Calculated properties

DFT (r2SCAN) predicts that Cu$_{2}$YCeO$_{2}$Se$_{2}$ (space group P4mm, tetragonal) has a cohesive energy of 5.49 eV/atom and a density of 6.65 g/cm³. DFT (r2SCAN) gives PuNF (space group P4/nmm, tetragonal) a cohesive energy of 5.66 eV/atom and a density of 10.81 g/cm³.